Simulation summary

clean β-Si3N4(0001) surface, N atom (in C2H6N; bonded to 2 C, and to Si of the surface) of reacted Ti(NMe2)4 (split into C6H18N3Ti (on N and Si) and C2H6N (on Si)), adsorbed at a surface density of 0.67 × 10¹⁴ per cm²; r2SCAN on r2SCAN+rVV10 geometries (remark: the surface is metastable, as it has a lower form; other products may be lower); ground-state QTAIM charge of N -1.52 e; q_Bader(N) with the core hole (hole charge included) -1.32 e; Bader electron gain ΔN of the adsorbate in response to core ionization (overestimates the transferred charge) 0.21
reaction Al(CH3)3* → Al(CH3)2* + CH3* on Al-terminated Al3Ta(110) precovered with 8.6 CH3O per nm², lateral cell area: 1.4 nm²; RPBE//rev-vdW-DF2 (remark: the surface itself rearranges; the layer rearranges into a higher form than its reference, and a lower one may exist; an adsorbed state may be short-lived; the layer has a lower arrangement that the search missed; the saddle has no imaginary mode on a rigid slab; getting through the layer probably has a higher barrier); reverse activation barrier from the separately adsorbed products 3.05 eV
hexagonal Pd2Si (P-62m, No. 189), rhenium in an interstitial position; r2SCAN (remark: not checked against measurements; it pushes an atom of Pd off its site); Re defect formation energy (reference: elemental bulk Re) 2.40 eV
B2H6 adsorbed on fluorinated rutile SnO2(110) with 4.7 terminal and 4.7 bridging F per nm², coverage 0.78 per nm², reacted: split into B2H5 (on F) and H (on F), 1 B-H bond opened; RPBE-D3//r2SCAN+rVV10 (remark: not checked against measurements; electrons probably enter the slab's conduction band, so it's sensitive to the cell and method; depends on the slab's thickness; other products may be lower); E_ads for reactive adsorption from the gas phase (negative if exothermic) -1.78 eV
a-InGaZnO (In:Ga:Zn = 3:2:1), Ga atom (bonded to 4 O; 3.24 Å from the defect) at an O vacancy (charge 0; the missing O was bonded to 1 In, 1 Ga and 1 Zn; nearest metals Zn at 1.6 Å, Ga at 1.6 Å, In at 2.2 Å, Ga at 3.2 Å and Ga at 3.7 Å); r2SCAN (remark: such values missed their lab check; a learned potential made the glass; the sign means little, as η is near 1); NQCC C_Q for Ga-71 20.0 MHz; quadrupole asymmetry parameter η 0.91
MgSiO3 in non-crystalline form, reaction Si-O + H2 → Si-H + H-O of one molecule with one Si-O bond, at one 1.65 Å bond picked for a low transition state, with the attacked Si bonded to 4 O, and the leaving O to 1 Si and 2 Mg at angles of 93° and 113° to the bond, with the molecule beside it, before it reacts; r2SCAN+rVV10 (remark: a learned potential made the glass); Si–O distance for the scissile bond (attacked to departing atom) 1.65 angstrom; distance of the molecule's attacking hydrogen atom from the attacked silicon atom 2.95 angstrom; H···H distance (attacking atom of the molecule to transferred atom) 0.75 angstrom; separation between the departing oxygen and the hydrogen being transferred 2.74 angstrom
entrance-channel complex of the gas-phase TaF5 + Ga(CH3)3 → Ta(CH3)F4 + Ga(CH3)2F exchange reaction, multiplicity = 1; ωB97X-D3(BJ); Ta-F internuclear distance for the bond broken in going from reactants to products 1.89 angstrom; Mayer bond order of the reaction's scissile Ta–F bond 1.01; Ga-C internuclear distance for the bond broken in going from reactants to products 2.01 angstrom; Mayer bond order of the reaction's scissile Ga–C bond 0.86; Ta–C distance (bond formed in the reaction) 2.63 angstrom; Mayer bond order of the new Ta–C bond made by the reaction 0.34
gaseous Ta(SH)5, name: pentakis(sulfanyl)tantalum; binary-encounter-Bethe (BEB) theory on G0W0 levels//ωB97X-D3(BJ) (remark: not checked against measurements); total ionisation cross section σ_ion for 70 eV electrons 26.4 Å²; total ionisation cross section σ_ion for 100 eV electrons 24.6 Å²; total ionisation cross section σ_ion for 200 eV electrons 18.4 Å²; total ionisation cross section σ_ion for 500 eV electrons 10.3 Å²; total ionisation cross section σ_ion for 1000 eV electrons 6.10 Å²
Al(CH3)2Cl* on Al–Ni-terminated NiAl(110) with 3.7 preadsorbed Cp groups per nm², lateral cell area: 1.64 nm²; optB88-vdW//rev-vdW-DF2 (remark: the same calculation in rev-vdW-DF2 missed its lab check on clean surfaces; the clean surface's cell may differ in width; it binds differently on the clean surface); shift in adsorption energy vs. the clean surface (positive if weaker) 0.36 eV
non-crystalline Ga-Zn oxide of metal composition Ga:Zn = 5:1, O atom (bonded to 3 Ga and 1 Zn; 3.19 Å from the defect) at interstitial H (charge -1; as a hydroxyl; nearest metals Zn at 2.5 Å, Ga at 2.5 Å, Zn at 2.6 Å, Ga at 2.8 Å and Ga at 3.0 Å); HSE06 on r2SCAN geometries (remark: such values missed their lab check; a learned potential made the glass; metals trap two of the electrons); oxygen-17 quadrupolar coupling C_Q -2.76 MHz
m-HfO2(010) clad between Pt(111) electrode layers, O atom (bonded to 1 Si at 1.68 Å and 2 Hf at 2.06 to 2.17 Å; bonded to the added Si; 3.9 Å into the monoclinic HfO2(010) from the electrode's outer plane) at Si on Hf's site (3.2 Å into the monoclinic HfO2(010) from the electrode's outer plane) in a stack; r2SCAN ΔSCF (remark: atoms' shifts narrowly missed their lab check; one small model of the interface; atoms move off their sites; the oxide's binding energies are probably too high); O 1s core-electron binding energy (CEBE) from the Fermi level, with one-line calibration to experiment 530.85 eV
cubic Mo (Im-3m, No. 229), interstitial H-H pair, 108-atom host supercell; RPBE on rescaled r2SCAN geometries (remark: not checked against measurements); binding energy (most stable structure identified, positive for attraction and negative for repulsion) 0.029 eV
hexagonal MoP (P-6m2, No. 187), rhodium diffusing by the vacancy mechanism, P-site substitutional–vacancy pair, vacancy also on the P site; RPBE on r2SCAN geometries (remark: the same calculation in r2SCAN missed its lab check; an upper bound); Q at fixed vacancy concentration 1.43 eV
reaction Al(CH3CH(CH2)CH3)3* → Al(CH3CH(CH2)CH3)2* + CH3CH(CH2)CH3* on Al-terminated RuAl(100) precovered with 6.2 CO per nm², lateral cell area: 1.61 nm²; harmonic transition-state theory on rev-vdW-DF2 (remark: this method missed its lab check on clean surfaces' barriers; the barrier may be far too high, as the path may not begin at the reactant's lowest pose; the layer rearranges into a higher form than its reference, and a lower one may exist; any barrier to entering the layer is left out; only an estimate, as no saddle converged; may be too fast, as any rise to the separated fragments isn't counted); log10 of the probability of reaction per impinging gas molecule at 300 °C, provided the layer does not block it -3.9
CH3CH2I* → C2H5* + I* on Rh(111) precovered with 1.3 hfac nm⁻², 1.57 nm² cell, hfac: hexafluoroacetylacetonate; harmonic transition-state theory on r2SCAN+rVV10//rev-vdW-DF2 (remark: the same calculation in rev-vdW-DF2 missed its lab check on clean surfaces' barriers; the slab's lower magnetic state isn't used; further bonds break past the saddle); base-10 logarithm of the forward reaction rate constant in s⁻¹ at 200 °C 10.3; base-10 logarithm of the forward reaction rate constant in s⁻¹ at 300 °C 10.8; base-10 logarithm of the forward reaction rate constant in s⁻¹ at 400 °C 11.1; 300 °C reverse rate constant per site at unit coverages, log10(k/s⁻¹) -1.6
amorphous In-Ga-Zn oxide (In:Ga:Zn = 1:2:1), O atom (bonded to 1 In, 2 Ga and 1 Zn; 2.92 Å from the defect) at an O vacancy holding two H (charge +2; as one H on metal and a hydroxyl; the missing O was bonded to 1 In, 1 Ga and 1 Zn; nearest metals Zn at 1.9 Å, Ga at 2.1 Å, In at 2.9 Å, Ga at 3.3 Å and Ga at 3.3 Å); LAK on r2SCAN geometries (remark: such values missed their lab check; a learned potential made the glass; the sign means little, as η is near 1); oxygen-17 quadrupolar coupling C_Q 2.48 MHz
pristine Ni(111), ordered monolayer of the thiol C11H24S (R-SH → RS* + ½ H2, R = undecyl), 5.5 molecules/nm², 2 per cell; rev-vdW-DF2 (remark: not checked against measurements); grafting energy per molecule from the vapour onto the ungrafted surface (favourable when negative) -2.51 eV; grafting energy per unit area from the vapour onto the ungrafted surface (negative = favourable) -13.8 eV/nm²; φ (uncoated substrate) 5.37 eV
adsorbate-free (111) surface of CoSi2 with Si/Co/Si as its top three atomic layers, C atom (bonded to H and 2 C; one of 4 alike) of intact adsorbed ZrCp(NMe2)3, adsorbed at a surface density of 0.91 × 10¹⁴ per cm²; RPBE ΔSCF on r2SCAN+rVV10 geometries (remark: not checked against measurements; partly dissociated, with a bond stretched by over 18%; the hole is probably overscreened in this small cell; a charge-transfer final state, so the main line may lie higher); core-level C 1s binding-energy shift (relative to C bonded to H, 2 C and Zr in gaseous ZrCp(NMe2)3, after adding the adsorbate-free surface's work function) -0.81 eV
galena (PbS) (Fm-3m, No. 225), barium incorporated on the lead sublattice; r2SCAN+rVV10; Bader charge of the Ba atom in charge state 0 1.43 e
gaseous MoH2(EtCp)(SiH3); ωB97M-V//ωB97X-D3(BJ); E(singlet) − E(triplet) 20.0 kJ mol⁻¹
a-InGaZnO (In:Ga:Zn = 2:1:3), 12 O atoms (those within 4 Å of the defect) at an O vacancy (charge 0; the missing O was bonded to 1 Ga and 3 Zn; nearest metals Ga at 1.6 Å, Zn at 1.7 Å, Zn at 1.9 Å, Zn at 2.4 Å and Zn at 3.4 Å); r2SCAN (remark: not checked against measurements; a learned potential made the glass); mean initial-state O 1s core-level shift (CLS) in binding energy vs. the same atoms without the defect 0.00 eV
a Ga dangling bond (backed by three N) near the interface of SiO2 on the polar faces of GaN, 0.7 Å into the GaN from interface 1, the Ga face, (0001), of GaN against SiO2, total charge 0, reaction: Ga• + NH3 → Ga-NH2 + H; r2SCAN (remark: one path at one site in one model; the released atom ends up bonded, not free; only one step of a longer route, starting from an intermediate; not checked against measurements); ETS − EIS 1.40 eV; reverse reaction barrier 0.32 eV; energy change of the reaction (products minus reactants) 1.09 eV
α-Al2O3 (R-3c), C on O's site next to Cl on O's site, charge 0, spin 1/2, about C1 symmetry, nucleus: Al with 3 O at 1.76 to 1.87 Å, 1 C at 1.97 Å and 1 Cl at 2.19 Å, 1.97 Å from the atom with the most spin; PBEsol on HSE06 geometries; ²⁷Al quadrupolar coupling constant 11.1 MHz; Voronoi atomic spin population ρ 0.023 electrons
simulation model 2 of a non-crystalline SiO2 layer over non-crystalline InGaZnO4, Ga vacancy with added H (charge -2; 1.1 Å into the amorphous InGaZnO4 from the interface; nearest its centre are O at 0.6 Å, H at 1.3 Å and In at 1.8 Å) in a stack; PBEsol on HSE06 geometries (remark: atoms' shifts narrowly missed their lab check; one small model of the interface; includes a wider rearrangement of the stack; atoms move off their sites); defect-induced initial-state O 1s core-level shift for one atom 0.6 Å from the defect center 0.25 eV; defect-induced initial-state In 3d core-level shift for one atom 1.8 Å from the defect center -1.26 eV; defect-induced initial-state O 1s core-level shift for one atom 2.1 Å from the defect center -1.50 eV; defect-induced initial-state Zn 2p core-level shift for one atom 2.1 Å from the defect center -0.64 eV; defect-induced initial-state O 1s core-level shift for one atom 2.7 Å from the defect center -0.43 eV; defect-induced initial-state In 3d core-level shift for one atom 2.7 Å from the defect center -0.61 eV
diamond-cubic Ge (Fd-3m), Ir on Ge's site, neutral, 1 unpaired electron, 1e20 defects/cm³; PBEsol (partly with r2SCAN force constants) + T-matrix and Boltzmann transport (remark: the same calculation in r2SCAN missed its lab check; leaves out scattering by the defect's spin or reorientation; from a small supercell, whose images affect the defect strongly; the host's gap nearly or wholly closes in this functional; sensitive to a small gap between the defect's levels); average inverse relaxation time for phonon-defect scattering at 0.5 THz (mass term only) 0.042 ns⁻¹; average inverse relaxation time for phonon-defect scattering at 1 THz (mass term only) 1.1 ns⁻¹; average inverse relaxation time for phonon-defect scattering at 1.5 THz (mass term only) 30 ns⁻¹; average inverse relaxation time for phonon-defect scattering at 2 THz (mass term only) 41 ns⁻¹; average inverse relaxation time for phonon-defect scattering at 3 THz (mass term only) 20 ns⁻¹; average inverse relaxation time for phonon-defect scattering at 4 THz (mass term only) 15 ns⁻¹
non-crystalline Ga-Zn oxide of metal composition Ga:Zn = 1:2, O atom (bonded to 2 Ga and 1 Zn; 2.75 Å from the defect) at an O vacancy holding one H (charge +1; as H on metal; the missing O was bonded to 1 Ga and 2 Zn; nearest metals Ga at 1.7 Å, Zn at 2.0 Å, Zn at 2.1 Å, Ga at 3.0 Å and Zn at 3.4 Å); r2SCAN (remark: not checked against measurements; a learned potential made the glass; without the cell's charged background, about 0.2 eV higher per unit of positive charge; with the core hole its sign may differ); initial-state contribution to the O 1s binding energy shift from the average over O atoms in the defect-free film 0.18 eV; initial-state O 1s core-level binding energy shift relative to the same atom in the defect-free structure 0.10 eV
ferroelectric LiNbO3 (R3c), Ag on Nb's site; r2SCAN with HSE06 band edges (remark: such peaks were too low in GaN); vertical emission energy for radiative hole capture by the -3 state 1.84 eV
non-crystalline Ga-Zn oxide of metal composition Ga:Zn = 1:1, Zn atom (neighbours O at 1.91, 1.94, 1.97 and 2.47 Å; nearest metal Ga at 2.80 Å; 2.73 Å from the defect) at an O vacancy (charge +2; the missing O was bonded to 2 Ga and 1 Zn; nearest metals Ga at 2.0 Å, Ga at 2.4 Å, Zn at 2.7 Å, Ga at 3.5 Å and Ga at 3.7 Å); r2SCAN (remark: not checked against measurements; a learned potential made the glass; without the cell's charged background, about 0.2 eV higher per unit of positive charge; with the core hole its sign may differ); initial-state contribution to the Zn 1s binding energy shift from the average over Zn atoms in the defect-free film 0.78 eV; initial-state Zn 1s core-level binding energy shift relative to the same atom in the defect-free structure 0.83 eV
the reaction SiH2I2* → SiH2I* + I* on Si-terminated MnP-type RhSi(011) (axes b < a < c) precovered with 4.4 CH2CHCH2 per nm², 1.58 nm² cell; harmonic transition-state theory on rev-vdW-DF2 (remark: this method missed its lab check on clean surfaces' barriers; the layer rearranges into a higher form than its reference, and a lower one may exist; a lower path may have been missed; the saddle is mainly another motion than the bond's breaking); base-10 logarithm of the forward reaction rate constant in s⁻¹ at 200 °C -7.2; base-10 logarithm of the forward reaction rate constant in s⁻¹ at 300 °C -3.8; base-10 logarithm of the forward reaction rate constant in s⁻¹ at 400 °C -1.4; 300 °C reverse rate constant per site at unit coverages, log10(k/s⁻¹) -6.1; log10 of the probability of reaction per impinging gas molecule at 300 °C, provided the layer does not block it -16.9
wurtzite ZnO (P63mc, No. 186), iridium incorporated on the zinc sublattice, net magnetization 0 μB (q = +3), 1 μB (q = +2); HISS + one-dimensional multiphonon theory with HSE06 coupling (remark: the carrier changes its orbital on the way; from an extrapolated curve; other routes probably dominate; such values missed their lab check badly, and real capture can be far faster); electron capture cross section by direct multiphonon emission at 300 K for the defect in charge state +3 4.2e-18 cm²
cubic Y2O3 (Ia-3), N on O's site next to Si on Y's site, charge +3, spin 1/2, on the Y site with 6 O at a mean 2.28 Å, about C1 symmetry, nucleus: O with 1 N at 1.38 Å and 3 Y at 2.30 to 2.55 Å, 1.38 Å from the atom with the most spin; r2SCAN on HSE06 geometries (remark: in a test radical the isotropic part was over 25% off the all-electron value); ¹⁷O A_iso -32.5 MHz; electron–nuclear dipolar coupling constant T for ¹⁷O (A∥ = A_iso + 2T) -34.4 MHz
alpha-quartz SiO2 (P3221), Al on Si's site next to interstitial Li, charge -1, spin 1/2, about C1 symmetry, nucleus: Si with 4 O at 1.65 to 1.73 Å, with the most spin; HSE06 (remark: this charge is never the stable one; the isotropic part lacks core polarization); eigenvalue of A(²⁹Si) closest to zero -360 MHz; ²⁹Si hyperfine parameter A2 (principal values ordered by magnitude) -366 MHz; ²⁹Si HF tensor principal value Aii (largest in magnitude) -433 MHz